| Formula | Space group | System | Theory | Remark | Result |
|---|---|---|---|---|---|
| NiPO3 | C2/m | sheet, 2 layers | rev-vdW-DF2 | not the ground state | ionisation energy 7.29 eV |
| MoTiCS | P-6m2 | - | PBE | - | K0 190 GPa |